Computed values

| Crystal | Space group | System | Functional | Crystal volume V at T = 600 K from ab initio MD [A^3/atom] |
|---|---|---|---|---|
| Sc6Ni2In | Immm | temperature: 600, phases: crystal | r²SCAN | 20.93 |